DFT results

## LaBiCu2O2S2 (space group P4mm, No. 99)
r²SCAN with HSE06 band edges results
remark: only lower bounds
p-type pinning level above the valence band edge: -0.14 eV
depth of the n-type pinning level below EC: 0.38 eV

## olivine-type Mg2SiS4 (space group Pnma, No. 62)
r²SCAN with HSE06 band edges results
p-type pinning level above the valence band edge: 0.18 eV
depth of the n-type pinning level below EC: 0.96 eV

## BaP8 (space group P-1)
r²SCAN with HSE06 band edges results
p-type pinning level above the valence band edge: -0.40 eV
depth of the n-type pinning level below EC: 0.03 eV

## Cd2ZnS3 (space group Imm2)
r²SCAN with HSE06 band edges results
p-type pinning level above the valence band edge: -0.08 eV
depth of the n-type pinning level below EC: -0.64 eV